Calculated properties

MgCd₄S₅ [I-4, tetragonal] | HSE06 (remark: doubtful: it includes the strain energy of another functional's geometry) | formation energy: -0.90 eV/atom